Simulation summary

scandium monogermanide (space group I4₁/amd, no. 141) by r²SCAN → ε′(633 nm) 5.5, ε″(633 nm) 18
Ni1 Ta1 V1 (space group Imma, no. 74) by r²SCAN → ε′(633 nm) -0.55, ε″(633 nm) 27
fcc yttrium by r²SCAN → ε′(633 nm) -4.0, ε″(633 nm) 17
Zr4SnN3 (space group P63/mmc) by r²SCAN → ε′(633 nm) -6.9, ε″(633 nm) 26
Cu1 La1 Rh1 (space group Imma, no. 74) by r²SCAN → ε′(633 nm) 3.1, ε″(633 nm) 21
Sc2Fe3Pt (space group P63/mmc) by r²SCAN → ε′(633 nm) -6.2, ε″(633 nm) 19
Ni1 Pd1 Sc1 Sn1 (space group F4̄3m, no. 216) by r²SCAN → ε′(633 nm) -2.7, ε″(633 nm) 15
Mg5Rh4Cu (space group P4/mmm) by r²SCAN → ε′(633 nm) -8.6, ε″(633 nm) 14
B4 Mn1 Ti1 (space group P6/mmm, no. 191) by r²SCAN → ε′(633 nm) 0.75, ε″(633 nm) 22
B5 Gd2 (space group P2₁/c, no. 14) by r²SCAN → ε′(633 nm) 4.8, ε″(633 nm) 15
In7 La3 Ni2 (space group Cmmm, no. 65) by r²SCAN → ε′(633 nm) -1.4, ε″(633 nm) 17
Co1 P1 Te1 Zr2 (space group P6₃/mmc, no. 194) by r²SCAN → ε′(633 nm) 11, ε″(633 nm) 14